First-principles data

* ScAl₇N₈ (scandium aluminum nitride) (Cm), Si_N defect, ordered alloy, Wyckoff position 2a, coordinated by 4 Al at an average distance of 1.94 Å: DD-RSH-CAM (remark: a charge may not be stable; an unsure finite-size correction; the carriers may be the host's own; this method missed its lab check) trap level Et − Ev (7+/5+) 0.23 eV, trap depth Ec − Et (7+/5+) 5.78 eV
* interstitial Cu atom in a-SiOₓ (x = 1.75), mean over the most stable site of each cell: PBEsol on r2SCAN geometries (remark: not checked against measurements; the glass is a bond-switching model; charge or spin leaves the guest in some cells; inside a band) trap level Et − Ev (2+/+) -0.83 eV
* 4H-carborundum (P6₃mc), F_C-C_Si, ground-state configuration in each charge state: DD-r2SCAN (remark: not checked against measurements) trap level Et − Ev (2+/+) 1.82 eV, pressure coefficient of the (+2/+1) charge transition level with respect to the valence band edge 8 meV/GPa, ∂(E_CBM − ε(+2/+1))/∂P -5 meV/GPa
* MgO (magnesia), Hg_Mg defect, ground-state configuration in each charge state: DD-r2SCAN (remark: not checked against measurements) trap level Et − Ev (2+/+) 1.44 eV, pressure coefficient of the (+2/+1) charge transition level with respect to the valence band edge -2 meV/GPa, ∂(E_CBM − ε(+2/+1))/∂P 67 meV/GPa